Within DFT (r2SCAN), La<sub>3</sub>Sc<sub>2</sub>Al<sub>3</sub>O<sub>12</sub> (space group Ia-3d, #230) is found to have a shear modulus of 83 GPa and a Young's modulus of 211 GPa. HgMnTeO<sub>6</sub> (space group P321, #150) was studied in r2SCAN+U, where its shear modulus equals 53 GPa and its Young's modulus equals 142 GPa. Within r2SCAN+rVV10, Hg2ScIn3Sn2S12 (space group Imm2) is found to have a shear modulus of 21 GPa and a Young's modulus of 57 GPa. Ti<sub>2</sub>TcPd<sub>5</sub> (space group Pmmm, #47) was studied in DFT (r2SCAN), where its shear modulus equals 89 GPa and its Young's modulus equals 233 GPa. Within DFT (r2SCAN), MgNiIr<sub>4</sub>Zn<sub>2</sub> (space group Pmn2<sub>1</sub>, #31) is found to have a shear modulus of 105 GPa and a Young's modulus of 273 GPa. Maddrell's salt (NaPO<sub>3</sub>) (space group P2<sub>1</sub>/c, #14) was studied in DFT (r2SCAN), where its shear modulus equals 28 GPa and its Young's modulus equals 69 GPa. Within DFT (r2SCAN), Ir<sub>4</sub>B<sub>5</sub> (space group P6<sub>3</sub>/mmc, #194) is found to have a shear modulus of 55 GPa and a Young's modulus of 155 GPa. Within DFT (r2SCAN), AgF<sub>2</sub> (space group I4/mcm, #140) is found to have a shear modulus of 18 GPa and a Young's modulus of 50 GPa. Within r2SCAN+rVV10, CsPd<sub>2</sub>S<sub>3</sub> (space group R-3m, #166) is found to have a shear modulus of 16 GPa and a Young's modulus of 42 GPa. La12AgIr5O36 (space group P-1) was studied in DFT (r2SCAN), where its shear modulus equals 37 GPa and its Young's modulus equals 96 GPa. Within DFT (r2SCAN), Mo<sub>2</sub>P (space group Pnnm, #58) is found to have a shear modulus of 108 GPa and a Young's modulus of 283 GPa. Within r2SCAN+rVV10, ScGeCl (space group P4/nmm, #129) is found to have a shear modulus of 44 GPa and a Young's modulus of 108 GPa. Rb<sub>4</sub>Sn<sub>2</sub>Te<sub>7</sub> (space group C2, #5) was studied in r2SCAN+rVV10, where its shear modulus equals 6 GPa and its Young's modulus equals 17 GPa. SiS (space group Cmcm, #63) was studied in r2SCAN+rVV10, where its shear modulus equals 22 GPa and its Young's modulus equals 54 GPa. TaNb<sub>4</sub>S<sub>4</sub> (space group I4/m, #87) was studied in DFT-PBEsol, where its shear modulus equals 72 GPa and its Young's modulus equals 187 GPa. Ni<sub>2</sub>AlP (space group P2<sub>1</sub>/c, #14) was studied in DFT (r2SCAN), where its shear modulus equals 77 GPa and its Young's modulus equals 199 GPa.